Computed values

Calculations on the band of the Si-O stretch of OH bonded to Ga and Si (one mode per cell) at the reacting site after the step O-SiMe3* + GaMe3 → O-GaMe2* + SiMe4 (earlier: SiMe3(NMe2) binds at O-H and loses NMe2 as HNMe2) on α-cristobalite SiO$_2$(101) surface with 4.9 single silanol groups per nm² (in-plane cell area of 1.6 nm²) with PBEsol (remark: such values missed their lab check in r2SCAN+rVV10; the product may have lower forms) yield a harmonic wavenumber of 844 cm-1.